First-principles data

formula, system, functional, remark, result
amorphous ternary oxide containing gallium and zinc in a mole ratio of 2 to 1, "Ga atom (bonded to 4 O; 3.44 Å from the defect) at an O vacancy (charge 0; the missing O was bonded to 2 Ga and 2 Zn; nearest metals Ga at 1.4 Å, Ga at 1.6 Å, Zn at 2.1 Å, Zn at 2.6 Å and Ga at 3.4 Å)", r2SCAN, "such values missed their lab check; a learned potential made the glass; the sign means little, as η is near 1", quadrupole coupling C_Q of ⁷¹Ga -8.6 MHz; field-gradient asymmetry η 0.91
a-Ga₂O₃, "Ga atom (neighbours O at 1.78, 1.84, 1.85 and 1.86 Å; nearest metal Ga at 2.80 Å; 2.35 Å from the defect) at an O vacancy (charge +2; the missing O was bonded to 3 Ga; nearest metals Ga at 2.2 Å, Ga at 2.4 Å, Ga at 2.7 Å, Ga at 3.4 Å and Ga at 3.5 Å)", LAK on r²SCAN geometries, "such values missed their lab check; a learned potential made the glass; the sign means little, as η is near 1", quadrupole coupling C_Q of ⁷¹Ga 18.7 MHz; field-gradient asymmetry η 0.90
amorphous In-Ga-Zn-O (In:Ga:Zn = 1:3:2), "Ga atom (bonded to 4 O; 3.40 Å from the defect) at an O vacancy (charge +2; the missing O was bonded to 1 In, 1 Ga and 1 Zn; nearest metals Zn at 2.4 Å, In at 2.5 Å, Ga at 2.8 Å, Zn at 3.1 Å and Zn at 3.3 Å)", r2SCAN, "such values missed their lab check; a learned potential made the glass; the sign means little, as η is near 1", quadrupole coupling C_Q of ⁷¹Ga 23.1 MHz; field-gradient asymmetry η 0.96
amorphous In-Ga-Zn-O (In:Ga:Zn = 5:1:3), "Ga atom (bonded to 5 O; 2.71 Å from the defect) at interstitial H (charge -1; as a hydroxyl; nearest metals In at 2.4 Å, In at 2.6 Å, In at 2.6 Å, Ga at 2.7 Å and In at 3.0 Å)", r2SCAN, "such values missed their lab check; a learned potential made the glass; the structure isn't a minimum in HSE06; it may ionize in a larger cell; metals trap two of the electrons, and in HSE06 such forms are almost never as stable as charge +1", quadrupole coupling C_Q of ⁷¹Ga -19.8 MHz; field-gradient asymmetry η 0.56
amorphous InGaZnO4 (cooled at 270 K/ps), "Ga atom (bonded to 4 O; 3.62 Å from the defect) at interstitial H (charge +1; as a hydroxyl; nearest metals Ga at 2.4 Å, Zn at 2.6 Å, Ga at 2.6 Å, In at 2.7 Å and In at 2.7 Å)", r2SCAN, such values missed their lab check; a learned potential made the glass, quadrupole coupling C_Q of ⁷¹Ga 20.3 MHz; field-gradient asymmetry η 0.59
amorphous ternary oxide containing gallium and zinc in a mole ratio of 1 to 1, "Ga atom (bonded to 6 O; to 5 O without the defect; 3.49 Å from the defect) at an O vacancy (charge 0; the missing O was bonded to 1 Ga and 2 Zn; nearest metals Ga at 1.4 Å, Zn at 1.6 Å, Zn at 2.2 Å, Ga at 3.1 Å and Ga at 3.5 Å)", r2SCAN, such values missed their lab check; a learned potential made the glass, quadrupole coupling C_Q of ⁷¹Ga -17.7 MHz; field-gradient asymmetry η 0.29
amorphous In-Ga-Zn-O (In:Ga:Zn = 3:1:2), "Ga atom (bonded to 4 O at 1.81 to 1.90 Å), defect-free, melt-quenched sample 5", r2SCAN, such values missed their lab check; a learned potential made the glass, quadrupole coupling C_Q of ⁷¹Ga -12.9 MHz; field-gradient asymmetry η 0.64
amorphous In-Ga-Zn-O (In:Ga:Zn = 3:1:1), "Ga atom (neighbours O at 1.88, 1.92, 1.96 and 1.97 Å; H at 1.86 Å; nearest metal In at 3.01 Å; 1.86 Å from the defect) at an O vacancy holding one H (charge +1; as H on metal; the missing O was bonded to 3 In and 1 Ga; nearest metals Ga at 2.0 Å, In at 2.3 Å, In at 2.4 Å, In at 2.5 Å and In at 2.9 Å)", HSE06 on r²SCAN geometries, "such values missed their lab check; a learned potential made the glass; the sign means little, as η is near 1", quadrupole coupling C_Q of ⁷¹Ga -14.2 MHz; field-gradient asymmetry η 0.92
amorphous In-Ga-Zn-O (In:Ga:Zn = 2:1:1), "Ga atom (bonded to 4 O; 2.84 Å from the defect) at an O vacancy (charge 0; the missing O was bonded to 2 In and 1 Ga; nearest metals In at 1.6 Å, In at 1.8 Å, In at 2.7 Å, Ga at 2.8 Å and Ga at 3.4 Å)", r2SCAN, such values missed their lab check; a learned potential made the glass, quadrupole coupling C_Q of ⁷¹Ga 31.3 MHz; field-gradient asymmetry η 0.33
amorphous In-Ga-Zn-O (In:Ga:Zn = 2:2:1), "Ga atom (bonded to 5 O at 1.90 to 2.06 Å), defect-free, melt-quenched sample 3", r²SCAN with semicore states, such values missed their lab check; a learned potential made the glass, quadrupole coupling C_Q of ⁷¹Ga -11.4 MHz
amorphous In-Ga-Zn oxide (In:Ga:Zn = 4:2:3), "Ga atom (bonded to 5 O at 1.89 to 2.10 Å), defect-free, quenched sample 5", HSE06 on r²SCAN geometries, "such values missed their lab check; a learned potential made the glass; the sign means little, as η is near 1", quadrupole coupling C_Q of ⁷¹Ga 8.8 MHz
amorphous In-Ga-Zn-O (In:Ga:Zn = 2:3:1), "Ga atom (bonded to 5 O; 2.66 Å from the defect) at interstitial H (charge +1; as a hydroxyl; nearest metals Ga at 2.4 Å, Ga at 2.7 Å, In at 2.7 Å, Zn at 2.8 Å and Ga at 2.9 Å)", r2SCAN, such values missed their lab check; a learned potential made the glass, quadrupole coupling C_Q of ⁷¹Ga -22.6 MHz; field-gradient asymmetry η 0.08
amorphous ternary oxide containing gallium and zinc in a mole ratio of 5 to 1, "Ga atom (bonded to 5 O; 3.13 Å from the defect) at an O vacancy (charge +2; the missing O was bonded to 3 Ga and 1 Zn; nearest metals Ga at 2.1 Å, Ga at 2.3 Å, Ga at 2.8 Å, Zn at 2.9 Å and Ga at 3.1 Å)", HSE06 on r²SCAN geometries, such values missed their lab check; a learned potential made the glass; includes a lasting rearrangement of the glass, quadrupole coupling C_Q of ⁷¹Ga 20.3 MHz
amorphous In-Ga oxide (In:Ga = 3:1), "Ga atom (bonded to 5 O at 1.85 to 2.03 Å), defect-free, quenched sample 4", r2SCAN, "such values missed their lab check; a learned potential made the glass; the sign means little, as η is near 1", quadrupole coupling C_Q of ⁷¹Ga -6.1 MHz; field-gradient asymmetry η 0.90
amorphous ternary oxide containing indium and gallium in a mole ratio of 1 to 1, "Ga atom (bonded to 4 O; 3.05 Å from the defect) at an O vacancy (charge 0; the missing O was bonded to 1 In and 2 Ga; nearest metals Ga at 1.6 Å, In at 1.6 Å, Ga at 2.7 Å, Ga at 3.0 Å and In at 3.2 Å)", HSE06 on r²SCAN geometries, such values missed their lab check; a learned potential made the glass, quadrupole coupling C_Q of ⁷¹Ga 10.2 MHz
amorphous In-Ga-Zn-O (In:Ga:Zn = 5:1:6), "Ga atom (neighbours O at 1.86, 1.86 and 1.87 Å; H at 1.59 Å; nearest metal In at 3.06 Å; 1.59 Å from the defect) at an O vacancy holding one H (charge -1; as H on metal; the missing O was bonded to 1 In, 1 Ga and 1 Zn; nearest metals Ga at 1.6 Å, In at 2.2 Å, Zn at 2.9 Å, In at 3.3 Å and In at 3.5 Å)", r2SCAN, "such values missed their lab check; a learned potential made the glass; it may ionize in a larger cell; metals trap two of the electrons, and in HSE06 such forms are almost never as stable as charge +1", quadrupole coupling C_Q of ⁷¹Ga -15.6 MHz; field-gradient asymmetry η 0.59
amorphous ternary oxide containing indium and gallium in a mole ratio of 1 to 2, "Ga atom (bonded to 5 O at 1.88 to 2.11 Å), defect-free, melt-quenched sample 2", LAK on r²SCAN geometries, such values missed their lab check; a learned potential made the glass, quadrupole coupling C_Q of ⁷¹Ga 20.7 MHz
amorphous ternary oxide containing indium and gallium in a mole ratio of 1 to 5, "Ga atom (neighbours O at 1.83, 1.84, 1.88 and 1.91 Å; nearest metal Ga at 2.83 Å; 2.77 Å from the defect) at interstitial H (charge +1; as a hydroxyl; nearest metals Ga at 2.4 Å, Ga at 2.5 Å, In at 2.5 Å, Ga at 2.8 Å and Ga at 2.9 Å)", r2SCAN, "such values missed their lab check; a learned potential made the glass; the sign means little, as η is near 1", quadrupole coupling C_Q of ⁷¹Ga 21.2 MHz; field-gradient asymmetry η 0.92
amorphous In-Ga-Zn oxide (In:Ga:Zn = 2:1:3), "Ga atom (bonded to 4 O; 3.99 Å from the defect) at interstitial H (charge -1; as a hydroxyl; nearest metals Zn at 2.4 Å, Zn at 2.5 Å, In at 2.6 Å, In at 2.6 Å and In at 2.7 Å)", LAK on r²SCAN geometries, "such values missed their lab check; a learned potential made the glass; metals trap two of the electrons, and in HSE06 such forms are almost never as stable as charge +1; includes a lasting rearrangement of the glass", quadrupole coupling C_Q of ⁷¹Ga -13.9 MHz
amorphous In-Ga-Zn-O (In:Ga:Zn = 1:1:4), "Ga atom (bonded to 4 O; 3.32 Å from the defect) at interstitial H (charge -1; as H on metal; nearest metals Zn at 1.6 Å, Zn at 1.9 Å, Zn at 2.6 Å, Zn at 2.8 Å and Zn at 2.9 Å)", r2SCAN, such values missed their lab check; a learned potential made the glass; usually not the lowest form at this charge; includes a lasting rearrangement of the glass, quadrupole coupling C_Q of ⁷¹Ga 23.4 MHz; field-gradient asymmetry η 0.59
amorphous In-Ga-Zn-O (In:Ga:Zn = 2:1:2), "Ga atom (neighbours O at 1.82, 1.87, 1.91 and 1.96 Å; nearest metal Zn at 2.85 Å; 2.78 Å from the defect) at an O vacancy (charge +2; the missing O was bonded to 1 In and 2 Ga; nearest metals Ga at 2.6 Å, In at 2.7 Å, Ga at 2.8 Å, Zn at 3.3 Å and Ga at 3.3 Å)", r2SCAN, such values missed their lab check; a learned potential made the glass, quadrupole coupling C_Q of ⁷¹Ga 34.9 MHz; field-gradient asymmetry η 0.60
amorphous In-Ga-Zn-O (In:Ga:Zn = 1:2:1), "Ga atom (bonded to 4 O; 3.53 Å from the defect) at an O vacancy (charge +2; the missing O was bonded to 2 Ga and 1 Zn; nearest metals Zn at 2.2 Å, Ga at 2.3 Å, Ga at 2.6 Å, Zn at 3.3 Å and Zn at 3.5 Å)", LAK on r²SCAN geometries, such values missed their lab check; a learned potential made the glass, quadrupole coupling C_Q of ⁷¹Ga -19.3 MHz
amorphous In-Ga-Zn-O (In:Ga:Zn = 4:1:1), "Ga atom (bonded to 5 O; 3.44 Å from the defect) at an O vacancy holding one H (charge +1; as H on metal; the missing O was bonded to 3 In and 1 Zn; nearest metals In at 2.0 Å, In at 2.2 Å, Zn at 2.3 Å, In at 2.4 Å and Zn at 3.2 Å)", LAK on r²SCAN geometries, such values missed their lab check; a learned potential made the glass, quadrupole coupling C_Q of ⁷¹Ga 13.0 MHz